WNiSi(001) (space group Pnma), film 10.4 angstroms in thickness / r²SCAN+rVV10 / DOS near E_F (about ±0.2 eV): 0.565 states/eV per atom
ZrNb2C3 (space group Immm), V_Zr^{0}, 30-atom supercell / SCAN+rVV10 / DOS near E_F (about ±0.4 eV): 0.265 states/eV per atom
Ti6Al2C(111) (space group Fm-3m), film 4.7 angstroms in thickness / GGA-PBEsol / net spin moment: 0.6 μB per atom
WSi4C5 (space group R3m), W_i^{0}, 40-atom supercell / GGA-PBEsol / DOS near E_F (about ±0.4 eV): 0.168 states/eV per atom
titanium (Ti) (space group R-3m), (11-20) face, film 5.8 angstroms in thickness / HSE12s / calculated electronic band gap: 0.0 eV [measured: bulk Ti (P63/mmc): band gap 0 eV (a metal, no gap)]
TiNbMoZn (space group P4mm) / r²SCAN / atomic volume: 16 Å^3/atom
Ge5Te6 (space group C2/m), Sb_Ge (site 1 of 3), 1 out of 15 / r²SCAN / energy of substitution: -0.3 eV
BaAg2 (space group Cmmm), Zn_Ag, 1 out of 16 / r²SCAN (remark: doubtful) / DOS near E_F (about ±0.4 eV): 0.438 states/eV per atom
Cu4NiSi2S7 (space group P1), Cd substituting for Cu (site 2 of 2), 1 in 8 / EV93 / DOS near E_F (about ±0.4 eV): 0.335 states/eV per atom / spin polarization around the Fermi energy: -31.62 % / net spin magnetic moment per cell: 2.93 μB / largest on-site spin moment: 0.915 μB
Mn2FeSn (space group F-43m) / PBEsol+DMFT / max. long-lived d moment (PM state): 2.930 μB / maximum instantaneous local moment of a d shell: 3.224 μB
In2AlN2As (space group Imm2), Sn_In, 1 out of 10 / HSE / DOS near E_F (about ±0.4 eV): 0.094 states/eV per atom
HfTeSe4 (space group C2/m), sheet, 1-layer slab / rVV10 (remark: doubtful) / effective mass of electrons: 0.16 m₀